Simulation summary

tetragonal ordered Zr0.5Ti0.5N [P4/mmm, tetragonal] / HSE / calculated energy band gap 0.0 eV
tetragonal BSi2P [I-42d, tetragonal] / HSE / calculated energy band gap 1.0 eV
rhombohedral La2PtAl3 [R-3m, rhombohedral], at 0.5 gigapascals / HSE / calculated energy band gap 0.0 eV
orthorhombic SiS2 [Pna21, orthorhombic] / DSH / calculated energy band gap 4.9 eV
hexagonal CoMoN2 [P63/mmc, hexagonal], fixed CdMoN2 cell / GGA-PBEsol / calculated energy band gap 0.0 eV
trigonal MgLaNi2P2 [P-3m1, trigonal], (11-20)-plane biaxial strain: -1.5%, cell clamped out of plane / HSE / calculated energy band gap 0.0 eV
Sc2Co3Ga [R-3m], +1% uniaxial strain along [1-100], other dimensions held / HSE / calculated energy band gap 0.0 eV
LaCu4In [F-43m] / HSE / calculated energy band gap 0.3 eV
tetragonal Ta2AgCu [P4mm, tetragonal] / LAK / calculated energy band gap 0.0 eV
Ti3WRu4 [Pmmm] / HSE / calculated energy band gap 0.0 eV
V3Ta2MoC6 [P4mm] / HSE / calculated energy band gap 0.0 eV
rhombohedral SrIrGe2 [R-3m, rhombohedral], (0001)-plane biaxial strain: +2.25%, cell clamped out of plane / GGA-PBEsol / calculated energy band gap 0.0 eV
hexagonal TiPdGe [P-62m, hexagonal] / HSE03 / calculated energy band gap 0.0 eV
Y4S2TeSeH4 [C2/m], on the lattice of La4S2TeSeH4 / r²SCAN / calculated energy band gap 2.2 eV
trigonal TaNb2RuN4 [P3m1, trigonal] / HSE / calculated energy band gap 0.0 eV
trigonal RbLaSnBr6 [P312, trigonal], -1% (11-20) biaxial strain / sX-LDA / calculated energy band gap 3.9 eV
NaAgF2 [P21/m], -1% uniaxial strain along [100] / GW (G0W0 from HSE06) / calculated energy band gap 3.9 eV
double perovskite Sr2AlTaO6 [Fm-3m, cubic], at 2 gigapascals / vdW-DF-C09 / calculated energy band gap 3.6 eV
trigonal InAl2PBi2 [P3m1, trigonal] / HSE / calculated energy band gap 0.0 eV
tetragonal ordered K0.25Rb0.75AgSe [I4mm, tetragonal] / GGA-PBEsol / calculated energy band gap 0.4 eV
monoclinic ordered BaMnNiSb1.5As0.5 [C2, monoclinic] / HSE / calculated energy band gap 0.0 eV
tetragonal Y2SiS [P4/mmm, tetragonal], fixed Y2SiSe cell / PBEsol+SOC / calculated energy band gap 0.0 eV
monoclinic BaO2 [C2/m, monoclinic] / DD-PBE0 / calculated energy band gap 4.9 eV
Sr2Pd3In [R-3m] / optB88-vdW / calculated energy band gap 0.0 eV